PbO (Imma) by HSE06 => energy of formation -1.01 eV/atom; vs measured: PbO (phase not stated): formation enthalpy = -217.86 kJ/mol (298 K)
V₃AgZn₂ (Cmme), spin-restricted by r2SCAN => energy of formation -0.01 eV/atom
NaZrTi₄NbSi₁₀As₂ (Pmm2) by r2SCAN => energy of formation -0.60 eV/atom
V3Te3I (P3m1) by r2SCAN+D4 => energy of formation -0.61 eV/atom